Pb2NCl in R-3m was studied in LDA, where its elastic modulus C$_{33}$ equals 126.8 GPa, its elastic modulus C$_{44}$ equals 34.59 GPa, its Hill-averaged Poisson ratio equals 0.349, its v$_{L}$ (polycrystal) equals 3.278 km s⁻¹, its isotropic aggregate V$_{S}$ equals 1.579 km s⁻¹ and its elastic Debye temperature θ$_{D}$ equals 192.0 K.